DFT results

DFT-r2SCAN gives monoclinic GaHo2Si(012) surface [No. 11] a specific surface energy of 1.22 J m-2.
DFT-r2SCAN predicts that orthorhombic AlCo6Mn5(130) surface [No. 65] has a specific surface energy of 2.25 J m-2.
r²SCAN+rVV10 predicts that tetragonal HgMgP4Sn2(110) surface [No. 82] has a specific surface energy of 0.82 J m-2.
DFT-r2SCAN predicts that the (010) surface of Y3Ni [Pnma] has a specific surface energy of 1.07 J m-2.
DFT-r2SCAN predicts that the (211) surface of Cu2MnAl Heusler alloy [Fm-3m] has a specific surface energy of 1.76 J m-2.
DFT-r2SCAN predicts that orthorhombic CoGe3Sc(110) surface [No. 65] (no spin) has a specific surface energy of 1.26 J m-2.
DFT-r2SCAN predicts that orthorhombic La2Os(110) surface [No. 62] has a specific surface energy of 0.89 J m-2.
DFT-r2SCAN gives TiSi2-type Al2Ru(131) surface a specific surface energy of 2.15 J m-2.
r²SCAN+rVV10 gives orthorhombic GeI3(120) surface [No. 62] a specific surface energy of 0.12 J m-2.
DFT-r2SCAN predicts that monoclinic Ba(BrO3)2·H2O(110) surface [No. 15] has a specific surface energy of 0.28 J m-2.
DFT-r2SCAN gives cubic O3RbU(210) surface [No. 221] a specific surface energy of 1.06 J m-2.
DFT-r2SCAN gives rhombohedral B2O6SnZn(10-14) surface [No. 148] a specific surface energy of 0.97 J m-2.
Measurements on Y2O3 (monoclinic, C2/m) find a mean surface energy of 2.78 J/m² (surface enthalpy). DFT-r2SCAN predicts that monoclinic yttrium oxide(20-1) surface has a specific surface energy of 0.91 J m-2.
DFT-r2SCAN gives Heusler InMgNi2(111) surface (no spin) a specific surface energy of 1.51 J m-2.
DFT-r2SCAN gives monoclinic Au2Y5(001) surface [No. 15] a specific surface energy of 1.15 J m-2.
DFT-r2SCAN predicts that monoclinic Ba2BiO6Ta(111) surface has a specific surface energy of 0.56 J m-2.
DFT-r2SCAN predicts that the (40-1) surface of Cd2Ge2AsP3 [C2] has a specific surface energy of 0.73 J m-2.
DFT-r2SCAN predicts that tetragonal AgCs2F6(101) surface [No. 139] has a specific surface energy of 0.11 J m-2.
DFT-r2SCAN predicts that orthorhombic B3MnV(101) surface [No. 63] has a specific surface energy of 2.61 J m-2.
DFT-r2SCAN predicts that orthorhombic B3FeMn(170) surface [No. 63] has a specific surface energy of 2.02 J m-2.
r²SCAN+rVV10 gives monoclinic As2Se2Te(40-1) surface [No. 12] a specific surface energy of 0.28 J m-2.
DFT-r2SCAN predicts that hexagonal BaLiP(10-11) surface [No. 194] has a specific surface energy of 0.60 J m-2.
DFT-r2SCAN predicts that orthorhombic RbSn3Zn(101) surface [No. 63] has a specific surface energy of 0.39 J m-2.
r²SCAN+rVV10 gives orthorhombic LaN4Th3(201) surface [No. 65] a specific surface energy of 1.26 J m-2.